- orthorhombic VWP2 [Imm2, orthorhombic]: DFT-r2SCAN calculated energy gap 0.0 eV
- hexagonal TiCo5 [P-62m, hexagonal]: DFT-r2SCAN (remark: doubtful) calculated energy gap 0.0 eV
- hexagonal Ca2SrCl6 [P-62m, hexagonal], at the lattice parameters of Ca2SrBr6: DFT-HSE06 calculated energy gap 5.5 eV
- orthorhombic TiMoSi [Fmmm, orthorhombic], at the lattice parameters of ZrMoSi: DFT-HSE06 calculated energy gap 0.0 eV
- L10 MnPd, [110] axis strained uniaxially by -0.75%: DFT-PBEsol calculated energy gap 0.0 eV
- trigonal SrAlSnH [P3m1, trigonal]: mTASK calculated energy gap 1.4 eV
- rhombohedral MgB2GeO6 [R-3, rhombohedral], biaxially strained by +3% in the (11-20) plane: DFT-HSE06 calculated energy gap 6.2 eV
- rhombohedral YNb3Al8 [R3m, rhombohedral]: DFT (LDA) calculated energy gap 0.0 eV
- Mg2Zn2Se3Te [Cm]: MS0 calculated energy gap 0.7 eV
- rhombohedral Ga4AlP2Bi3 [R3m, rhombohedral]: HISS calculated energy gap 0.0 eV
- orthorhombic Al2Te5 [Cmc2_1, orthorhombic], biaxially strained by +2% in the (001) plane: HSE06+D3 calculated energy gap 1.6 eV
- tetragonal Ti4Fe [I4/m, tetragonal], under 6 GPa pressure: DFT-HSE06 calculated energy gap 0.0 eV